Compound; Symmetry; System; Method; Remark; Result
Co3Ni; Pmmn; (100) surface, 6.0 Å film; hybrid DFT (HSE06); doubtful: the cells may be in different spin or electronic states, so their differences needn't come from the stated change; "mean density of states in a window of roughly ±0.2 eV centred on EF 0.277 states/eV per atom; degree of spin polarisation around EF -24.03 %; largest local magnetic moment (spin contribution) 2.132 μ_B"
(010) Ge4Ru2Y3 surface; No. 12; slab thickness = 4.3 Å; DFT (PBEsol); -; mean density of states in a window of roughly ±0.2 eV centred on EF 0.927 states/eV per atom
Sc2Pt4AlGe; Amm2; (010) surface, 3.5 Å film; r2SCAN+SOC; doubtful; mean density of states in a window of roughly ±0.2 eV centred on EF 0.469 states/eV per atom
(100) AuCuSr2 surface; No. 11; slab thickness = 11.5 Å; DFT (r2SCAN); -; mean density of states in a window of roughly ±0.2 eV centred on EF 0.462 states/eV per atom
Sc6GeSe2S3; C2/m; (010) surface, 5.6 Å film; DFT-LDA; -; mean density of states in a window of roughly ±0.2 eV centred on EF 0.461 states/eV per atom
NbS6Sn2; No. 162; ultrathin sheet, 1-layer; mBEEF; -; mean density of states in a window of roughly ±0.2 eV centred on EF 0.230 states/eV per atom
(11-20) Al4CoIrRh2 surface; No. 166; slab thickness = 6.2 Å; DFT (r2SCAN); doubtful; "mean density of states in a window of roughly ±0.2 eV centred on EF 0.369 states/eV per atom; degree of spin polarisation around EF -9.68 %"
AuHfN; No. 59; -; DFT (PBEsol); -; mean density of states in a window of roughly ±0.2 eV centred on EF 0.148 states/eV per atom
CaIrNiP2; I-4m2; -; DFT (PBEsol); -; "mean density of states in a window of roughly ±0.2 eV centred on EF 0.619 states/eV per atom; elastic tensor component C11 233.2 GPa; elastic tensor component C12 68.32 GPa; elastic tensor component C13 102.2 GPa; elastic tensor component C33 245.4 GPa; elastic tensor component C44 79.65 GPa"
(110) C3Hf4N surface; No. 123; slab thickness = 11.4 Å; DFT (r2SCAN); -; mean density of states in a window of roughly ±0.2 eV centred on EF 0.145 states/eV per atom
Cu2Sn3; -; thin film exposing the (0001) face, approximately 13 Å thick, with Sb on the outermost Sn sites; MVS; -; mean density of states in a window of roughly ±0.2 eV centred on EF 0.347 states/eV per atom
(110) Pt2Si2Zn surface; No. 12; slab thickness = 4.1 Å; optB88-vdW; -; mean density of states in a window of roughly ±0.2 eV centred on EF 0.501 states/eV per atom
(100) Mo5NbTa2 surface; No. 139; slab thickness = 9.0 Å; DFT (PBEsol); -; mean density of states in a window of roughly ±0.2 eV centred on EF 0.804 states/eV per atom
Ce2Ru2Al; Cmce; (010) surface, 9.9 Å film; r2SCAN+SOC; -; mean density of states in a window of roughly ±0.2 eV centred on EF 2.304 states/eV per atom
CoMnS3; No. 11; -; hybrid DFT (HSE06); -; "mean density of states in a window of roughly ±0.2 eV centred on EF 0.229 states/eV per atom; degree of spin polarisation around EF 100 %; largest local magnetic moment (spin contribution) 3.610 μ_B"
(11-20) As2HfMg surface; No. 166; slab thickness = 9.5 Å; MS1; -; mean density of states in a window of roughly ±0.2 eV centred on EF 0.253 states/eV per atom
LaNiSiN; P4/nmm; -; DFT (PBEsol); -; "mean density of states in a window of roughly ±0.2 eV centred on EF 0.492 states/eV per atom; Hill-averaged shear modulus GH 71.07 GPa; VRH Young's modulus 184.3 GPa; elastic tensor component C11 213.3 GPa; elastic tensor component C12 106.5 GPa; elastic tensor component C13 111.1 GPa"
Sc4Ni5Zn; P4/mmm; (110) surface, 6.6 Å film; hybrid DFT (HSE06); -; mean density of states in a window of roughly ±0.2 eV centred on EF 0.503 states/eV per atom
(100) GeS2SiY4 surface; No. 119; slab thickness = 5.6 Å; DFT (PBEsol); -; mean density of states in a window of roughly ±0.2 eV centred on EF 0.155 states/eV per atom
C2CoSc; -; thin film exposing the (100) face, approximately 12 Å thick, with Ir on the outermost Co sites; GAM; -; mean density of states in a window of roughly ±0.2 eV centred on EF 0.295 states/eV per atom
Sb4Sc5Se; No. 71; -; SOGGA; -; mean density of states in a window of roughly ±0.2 eV centred on EF 0.276 states/eV per atom
ZrCoPt2; I4/mmm; (100) surface, 7.8 Å film; DFT (r2SCAN); -; "mean density of states in a window of roughly ±0.2 eV centred on EF 0.674 states/eV per atom; degree of spin polarisation around EF -25.19 %; largest local magnetic moment (spin contribution) 2.120 μ_B"
(100) IrRu3 surface; No. 59; slab thickness = 6.4 Å; DFT (r2SCAN); doubtful; mean density of states in a window of roughly ±0.2 eV centred on EF 1.268 states/eV per atom
CuNb6Ni; No. 139; -; HISS; -; mean density of states in a window of roughly ±0.2 eV centred on EF 0.719 states/eV per atom
(100) Bi2SSc2Sr2 surface; No. 139; slab thickness = 9.7 Å; DFT-LDA; -; mean density of states in a window of roughly ±0.2 eV centred on EF 1.017 states/eV per atom
MgIn2As2; P63/mmc; -; DFT-LDA; -; mean density of states in a window of roughly ±0.2 eV centred on EF 0.097 states/eV per atom
YPo; Fm-3m; (001) surface, 6.2 Å film; TM; -; mean density of states in a window of roughly ±0.2 eV centred on EF 0.693 states/eV per atom
(001) AsHf surface; No. 63; slab thickness = 17.5 Å; DFT (PBEsol); -; mean density of states in a window of roughly ±0.2 eV centred on EF 0.417 states/eV per atom
AgF12Nb2; No. 2; ultrathin sheet, 2-layer-thick film; HSE06+D3(BJ); -; mean density of states in a window of roughly ±0.2 eV centred on EF 0.374 states/eV per atom
palladium diselenide; -; thin film exposing the (11-20) face, ~8 Å thick; DFT (PBEsol); -; mean density of states in a window of roughly ±0.2 eV centred on EF 0.481 states/eV per atom
(101) Al4Co5W surface; No. 123; slab thickness = 10.9 Å; DFT (PBEsol); -; mean density of states in a window of roughly ±0.2 eV centred on EF 0.774 states/eV per atom
AlSc2Si2; No. 127; -; hybrid DFT (HSE06); -; mean density of states in a window of roughly ±0.2 eV centred on EF 0.248 states/eV per atom